Simulation summary

* amorphous Ga-Zn-O with Ga:Zn = 1:5, Zn atom (neighbours O at 1.99, 2.04, 2.09, 2.11 and 2.15 Å; nearest metal Zn at 3.01 Å; 3.95 Å from the defect) at interstitial H (charge 0; as H on metal; nearest metals Zn at 1.8 Å, Zn at 1.8 Å, Zn at 2.6 Å, Zn at 2.7 Å and Zn at 3.1 Å): LAK on r²SCAN geometries (remark: a learned potential made the glass; the structure isn't a minimum in HSE06; the isotropic part lacks core polarization; this form is never the stable one in HSE06) ⁶⁷Zn isotropic hyperfine parameter A_iso -10.9 MHz, ⁶⁷Zn hyperfine coupling Axx (smallest-magnitude principal value) -8.7 MHz, principal value of A(⁶⁷Zn) with the second-largest magnitude -10.1 MHz, principal value of A(⁶⁷Zn) with the largest magnitude -14.0 MHz
* bond-breaking step that turns adsorbed Ti(NH2)F2 into adsorbed Ti(NH2)F plus fluorine adatom on N/Ti-terminated TiN(100): r²SCAN+rVV10//rev-vdW-DF2 (remark: this method puts whole depositions too far uphill) energy change of the surface reaction, each species adsorbed on its own 0.63 eV